| crystal | space group | system | method | remark | result |
|---|---|---|---|---|---|
| amorphous mixed oxide of indium, gallium and zinc in the atomic proportions 3:2:1 | - | In atom (neighbours O at 2.13, 2.15, 2.16, 2.20 and 2.22 Å; H at 1.88 Å; nearest metal Ga at 3.08 Å; 1.88 Å from the defect) at an O vacancy holding two H (charge +2; as one H on metal and a hydroxyl; the missing O was bonded to 2 In and 1 Ga; nearest metals In at 2.0 Å, In at 2.1 Å, Ga at 2.8 Å, Ga at 3.0 Å and Ga at 3.4 Å) | r2SCAN ΔSCF | not checked against measurements; a learned potential made the glass; without the cell's charged background, about 0.2 eV higher per unit of positive charge | core-level In 3d binding-energy shift (relative to its element's mean in the defect-free film) -0.13 eV |
| HfH(NH)Cl* → HfHCl* + NH* on Hf/N-terminated HfN(100) | - | - | optB88-vdW//rev-vdW-DF2 | this method puts whole depositions too far uphill | reaction energy (each species adsorbed separately) 1.76 eV |
| CH3CH2I adsorbate on ruthenium (0001) with ethylbenzene preadsorbed at an areal density of 1.3 nm⁻² | - | 1.59 nm² cell, PhEt: ethylbenzene | rev-vdW-DF2 | - | shortest bond from adsorbate I to surface Ru 2.71 Å; longest C-H bond length within the adsorbate 1.11 Å; C-C bond length within the adsorbate 1.50 Å; C-I bond length within the adsorbate 2.30 Å |
| OH-terminated 4H-SiC(0001) (one OH per surface Si atom) | - | band of the O-H stretch of hydrogen-bonded OH bonded to Si (the 2nd highest in wavenumber of 3 such; one mode per cell) at the reacting site after the step O-H* + Hf(NMe2)4 → O-Hf(NMe2)3* + HNMe2, 1.0 nm² cell | rev-vdW-DF2 | not checked against measurements; an idealized termination; the product may have lower forms | infrared intensity (per cell, field normal to the surface) 190 km/mol |
| C | Fd-3m | Sb on C's site at the intrinsic stacking fault on (111), charge 0, with its carrier, as in a heavily doped crystal | PBEsol on rescaled r2SCAN geometries (VASP) | not checked against measurements | segregation energy (on the site nearest the fault plane, negative if bound) -0.608 eV |
| non-crystalline In-Ga oxide of metal composition In:Ga = 3:1 | - | In atom (bonded to 6 O; 3.74 Å from the defect) at interstitial H (charge +1; as a hydroxyl; nearest metals Ga at 2.2 Å, In at 2.6 Å, In at 3.0 Å, Ga at 3.1 Å and In at 3.2 Å) | r2SCAN | not checked against measurements; a learned potential made the glass; without the cell's charged background, about 0.2 eV higher per unit of positive charge; with the core hole its sign may differ | initial-state In 1s binding-energy shift (relative to its element's mean in the defect-free film) 0.22 eV; initial-state In 1s binding-energy shift (relative to the same atom without the defect) 0.06 eV |
| surface reaction CH2NH(ads) → CH2N(ads) + H(ads) on ScSi(010) with mixed Sc/Si termination (c < a < b) | - | - | optB88-vdW//rev-vdW-DF2 | the same calculation in rev-vdW-DF2 missed its lab check | activation barrier from the adsorbed reactant 1.07 eV; energy of the transition state relative to the gas-phase reactant -0.73 eV |
| non-crystalline In-Ga oxide of metal composition In:Ga = 1:2 | - | In atom (neighbours O at 2.14, 2.14, 2.15, 2.21 and 2.29 Å; nearest metal Ga at 3.20 Å; 3.0 Å from the defect) at an O vacancy holding one H (charge 0; as H on metal; the missing O was bonded to 1 In and 2 Ga; nearest metals Ga at 1.7 Å, In at 2.1 Å, Ga at 2.4 Å, In at 3.0 Å and Ga at 3.6 Å) | r2SCAN | not checked against measurements; a learned potential made the glass; it may ionize in a larger cell; this method's Ga and In couplings were 30 to 70% too small in two measured radicals; the isotropic part lacks core polarization; this form is never the stable one in HSE06 | isotropic ¹¹⁵In hyperfine coupling 713 MHz; principal ¹¹⁵In hyperfine value (smallest in size) 694 MHz; principal ¹¹⁵In hyperfine value (middle in size) 696 MHz; principal ¹¹⁵In hyperfine value (largest in size) 748 MHz |
| amorphous Hf2Si2O5N2 | - | one triplet O2 molecule, at one cell's bottleneck, centred 1.77 Å from the nearest atom of the undisturbed glass, closest contact O to O 2.32 Å | PBE0-D3(BJ) on r2SCAN+rVV10 geometries | not checked against measurements; a learned potential made the glass; bonds of the glass change; the search can miss sites where the gas takes an electron or reacts; for the intact gas, which may also react with the glass; what the saddle joins is unconfirmed; the top is approximate, as no saddle converged | barrier to permeation (highest point of the easiest path through the glass, relative to the free gas) 2.97 eV; barrier to diffusion (highest point of the easiest path through the glass, relative to the lowest site) 2.90 eV |
| HfO2 in the tetragonal P42/nmc phase with 3.12% strontium and 3.12% molybdenum substitution on the cation sublattice | - | stress-free, one quasi-random Hf30SrMoO64 cell | HSE06 on r2SCAN+rVV10 geometries | the same calculation in r2SCAN+rVV10 missed its lab check; the tetragonal cell is distorted, and is tetragonal only on average | energy relative to the polar Pca21 phase 30.1 meV per formula unit |
| single Zr adatom on clean GaN(10-10) | - | - | transition-state theory on PBEsol with r2SCAN+rVV10's prefactor | the same calculation in r2SCAN+rVV10 missed its lab check on barriers; the adatom is metastable, as it's lower once it enters or rearranges the surface; assumes that the spin changes freely along the path | rate per path of hopping in the second easiest direction (25 °C) 2.1e-53 s⁻¹; rate per path of hopping in the second easiest direction (100 °C) 3.5e-40 s⁻¹; rate per path of hopping in the second easiest direction (250 °C) 4.1e-25 s⁻¹; rate per path of hopping in the second easiest direction (400 °C) 9.4e-17 s⁻¹ |
| polar-oriented GaN with SiO2 overlayers | - | added O atom (bonded to 1 H at 0.97 Å and 2 Ga at 1.99 to 2.01 Å; 0.6 Å into the amorphous SiO2 from the interface at the Ga face (0001) of GaN) at a Ga dangling bond (backed by three N) with added OH (charge 0; 0.4 Å into the amorphous SiO2 from the interface at the Ga face (0001) of GaN) in a stack | PBEsol ΔSCF on HSE06 geometries | atoms' shifts narrowly missed their lab check; one small model of the interface | core-level O 1s binding-energy shift (relative to the mean line inside the amorphous SiO2 without the defect) -0.23 eV; initial-state part of the O 1s shift (relative to the mean line inside the amorphous SiO2 without the defect) 0.92 eV; final-state (screening) part of the O 1s shift (relative to the mean line inside the amorphous SiO2 without the defect) -1.15 eV |
| rhombohedral LaAlO3 | - | H–Mg defect pair (H_i–Mg_Al), charge 0, atom: O with 1 H at 0.99 Å, 1 Al at 1.90 Å, 1 Mg at 2.10 Å and 4 La at 2.56 to 2.98 Å, 1.0 Å from the defect | r2SCAN ΔSCF | such values missed their lab check | core-level O 1s binding-energy shift (relative to the perfect crystal) 2.19 eV; initial-state part of the O 1s shift (relative to the perfect crystal) 1.61 eV; final-state (screening) part of the O 1s shift (relative to the perfect crystal) 0.58 eV |
| Au(100) + 3.0 I/nm² (adsorbed on the bare surface) | - | removal of one surface atom as AuI3(g), 1.34 nm² cell | rev-vdW-DF2//r2SCAN+rVV10 | not checked against measurements; an upper bound | removal energy (at the easiest site found, with any ligands taken from the surface) 4.77 eV |
| ZrO2:(Sr,Ta) in the polar Pca2₁ phase, on 3.12% and 6.25% of cation sites respectively | - | stress-free, one quasi-random Zr29Ta2SrO64 cell, uniform polarization reversal with the polar and spacer layers swapping roles | r2SCAN | the same calculation in r2SCAN+rVV10 missed its lab check; real films switch at far lower fields | intrinsic coercive field from the path's steepest slope (forward) 8.9 MV/cm; intrinsic coercive field from the path's steepest slope (backward) 8.8 MV/cm |
| reaction CoCp2(g) + 2 SiHCl3(g) + H2(g) → CoSi(s) + SiCl4(g) + 2 CpH(g) + 2 HCl(g) | - | - | optB88-vdW//rev-vdW-DF2 | this method missed its lab check, putting depositions too far uphill | electronic reaction energy 0.19 eV; reaction free energy with each gas at 1 bar (200 °C) -0.31 eV; reaction free energy with each gas at 1 bar (300 °C) -0.44 eV; reaction free energy with each gas at 1 bar (400 °C) -0.55 eV |
| the aqueous cleavage of the Si-Si bond of Si(OH)3-SiH2CH3 (a cluster model of carbon-doped silicon) by F⁻ | - | 3 further explicit waters, etchant at 1 mol/L, associative path | DLPNO-CCSD(T)/CBS//B3LYP-D4 plus ωB97M-V/SMD solvation | this method missed its lab check | Gibbs energy barrier at 25 °C (largest rise from the reactants or any minimum reached first) 80.1 kJ/mol; log10 of the Eyring rate per bond in s⁻¹ (25 °C, 1 mol/L of etchant) -1.2 |
| β-Si3N4(0001) with 6.0 OH and 6.0 NH per nm² | - | band of the bend of OH bonded to Si (mixed with the Si-O stretch of OH bonded to Si; the lower in wavenumber of 2 such; one mode per cell) at the reacting site after the step O-H* + HfCl4 → O-HfCl3* + HCl, 1.5 nm² cell | rev-vdW-DF2 | not checked against measurements; the product may have lower forms | infrared intensity (per cell, field normal to the surface) 25 km/mol |
| layered hexagonal AlN co-doped with 8.33 cat% Sr and 8.33 cat% Sn, held flat | - | stress-free, one quasi-random Al40Sr4Sn4N48 cell | LDA | not checked against measurements | lattice constant a 3.382 Å; lattice constant c 4.317 Å |
| monoclinic HfO2 | P21/c | C on O's site next to Nb on Hf's site, charge 0, spin 1/2, on the O site with 4 Hf at a mean 2.20 Å, about C1 symmetry | HSE06 | this charge is never the stable one | net spin on all the C atoms 0.70 electrons; net spin on all the Hf atoms 0.10 electrons; net spin on all the Nb atoms -0.01 electrons; net spin on all the O atoms 0.22 electrons |
| clean Cu(111) | - | I atom (bonded to H, and to Cu of the surface) of intact adsorbed HI, coverage 1.14 per nm² | RPBE ΔSCF on r2SCAN+rVV10 geometries | its lab check passed, but had no case like this; at best metastable, as a reacted form is lower | core-level I 3d5/2 binding energy (from the Fermi level, calibrated to one measured line) 620.76 eV |
| bare Al(111) | - | surface Al atom (bonded to 8 Al, and to O of the adsorbate; 0.2 Å above the adsorbate-free surface's top heavy atom) beside intact adsorbed HCOOH, coverage 0.91 per nm² | r2SCAN ΔSCF on r2SCAN+rVV10 geometries | its lab check passed, but had no case like this | core-level Al 2p3/2 binding energy (from the Fermi level, calibrated to one measured line) 73.11 eV; core-level Al 2p3/2 binding-energy shift (relative to the substrate's own line) 0.45 eV; initial-state part of the Al 2p3/2 shift (relative to the substrate's own line) 0.40 eV; final-state (screening) part of the Al 2p3/2 shift (relative to the substrate's own line) 0.05 eV |
| Si | - | Te–Bi defect pair (Te_Si–Bi_Si), charge 0, spin 1/2, about C3v symmetry, nucleus: Bi with 3 Si at 2.62 to 2.63 Å and 1 Te at 3.21 Å, part of the defect, 3.99 Å from the atom with the most spin | PBEsol on HSE06 geometries | probably depends on the cell's size; rough, as it's sensitive to the k-mesh; the isotropic part lacks core polarization | isotropic ²⁰⁹Bi hyperfine coupling a -29.5 MHz; axial ²⁰⁹Bi hyperfine coupling b (A∥ = a + 2b) 2.73 MHz |
| homogeneous gas reaction in which WHF5 and AlH3 swap ligands to yield WH2F4 and AlH2F | - | - | transition-state theory with Eckart tunneling on PW6B95-D3(BJ)//ωB97X-D3(BJ) | not checked against measurements; in ωB97M-V at 300 °C it's limited by collisions, so only an upper bound; one step's saddle wasn't found in DFT; overstated, as the saddle lies below the reactants; the pair may be trapped as a complex | log10 of the rate constant in cm³ molecule⁻¹ s⁻¹ (100 °C, high-pressure limit) -9.4; log10 of the rate constant in cm³ molecule⁻¹ s⁻¹ (200 °C, high-pressure limit) -9.3; log10 of the rate constant in cm³ molecule⁻¹ s⁻¹ (300 °C, high-pressure limit) -9.3; log10 of the rate constant in cm³ molecule⁻¹ s⁻¹ (400 °C, high-pressure limit) -9.2 |
| C on Ga's site with added H near the interface of Al2O3 on GaN(0001) | - | 3.3 Å into the GaN from interface 1, the Ga face, (0001), of GaN against Al2O3 | TASK | one site in one model; shallow levels aren't counted; the passivant doesn't stay bonded at the defect; includes a wider rearrangement of the stack | stable charge with the Fermi level at the VBM of GaN 4 e; stable charge with the Fermi level at the CBM of GaN 0.00 e |
| gas-phase dissociative ionization e⁻ + BCl(NMe2)2 → BCl(NMe2) + NMe2⁺ (rearranged) + 2 e⁻ | - | - | PBE0-D3(BJ)//ωB97X-D3(BJ) | not checked against measurements | thermochemical threshold energy at 0 K 10.45 eV |
| amorphous-phase In2O3 | - | O atom (neighbours In at 2.08 Å (which has 5 O), In at 2.16 Å (6 O), In at 2.20 Å (4 O), In at 2.24 Å (5 O); 2.52 Å from the defect) at interstitial H (charge -1; as H on metal; nearest metals In at 1.9 Å, In at 2.0 Å, In at 2.9 Å, In at 3.3 Å and In at 3.4 Å) | HSE06 on r2SCAN geometries | such values missed their lab check; a learned potential made the glass; the structure isn't a minimum in HSE06; usually not the lowest form at this charge | quadrupole coupling C_Q of ¹⁷O 1.66 MHz; field-gradient asymmetry η 0.49 |
| non-crystalline In-Zn oxide of metal composition In:Zn = 2:1 | - | In atom (bonded to 6 O at 2.04 to 2.48 Å), defect-free, quenched sample 8 | r2SCAN with semicore states | such values missed their lab check, which had only other elements; a learned potential made the glass | quadrupole coupling C_Q of ¹¹⁵In 150 MHz |
| clean Ta(110) | - | surface Ta atom (bonded to H and 10 Ta, and to P of the adsorbate; 0.1 Å above the adsorbate-free surface's top heavy atom; Ta-Ta 2.86 to 3.31 Å, Ta-adsorbate P 2.61 Å) beside reacted PH3 (split into P (on Ta) and 3 × H (on Ta)), coverage 0.81 per nm² | RPBE ΔSCF on r2SCAN+rVV10 geometries | its lab check passed, but had no case like this; other products may be lower | core-level Ta 4f7/2 binding energy (from the Fermi level, calibrated to one measured line) 22.15 eV; core-level Ta 4f7/2 binding-energy shift (relative to the substrate's own line) 0.58 eV |
| rutile SnO2 | - | Zn–Nb defect pair (Zn_Sn–Nb_Sn), charge +1, spin 1, about C1 symmetry, nucleus: Sn with 6 O at 2.03 to 2.08 Å, 4.7 Å from the atom with the most spin | HSE06 | the isotropic part lacks core polarization | isotropic ¹¹⁹Sn hyperfine coupling a 11.3 MHz; axial ¹¹⁹Sn hyperfine coupling b (A∥ = a + 2b) 0.19 MHz |
| ZnTe | - | H at an interstitial site (H_i), net spin 0 μB at charge +1 and 1 μB at charge 0 | r2SCAN + one-dimensional multiphonon theory with HSE06 coupling | one charge is never the lowest (negative U); other routes probably dominate; such values missed their lab check badly, and real capture can be far faster | direct multiphonon capture cross-section at 300 K (hole capture at charge 0) 5e-20 cm² |
| clean Mo(110) | - | surface Mo atom (bonded to 10 Mo, and to Ti of the adsorbate; level with the adsorbate-free surface's top heavy atom; one of 2 alike) beside the adsorbed product of the step Ti(NMe2)3* → Ti(NMe2)2* + NMe2* (earlier: Ti(NMe2)4 dissociates at its bond to NMe2), coverage 0.89 per nm² | RPBE ΔSCF on r2SCAN+rVV10 geometries | its lab check passed, but had no case like this; the product may have lower forms | core-level Mo 3d5/2 binding energy (from the Fermi level, calibrated to one measured line) 227.49 eV; core-level Mo 3d5/2 binding-energy shift (relative to the substrate's own line) -0.41 eV |